Calculated properties

| Crystal | System | Functional | Remark | E<sub>B</sub>(C 1s) (E<sub>F</sub> = 0, calibrated to one experimental line) [eV] |
|---|---|---|---|---|
| clean (0001) surface of cobalt | C atom (in C2H6In; bonded to 3 H and In; one of 2 alike) of the adsorbed product of the step InMe3 → InMe2* + Me*, coverage 1.19 per nm² | RPBE ΔSCF on r2SCAN+rVV10 geometries | its lab check passed, but had no case like this; the product may have lower forms | 283.04 |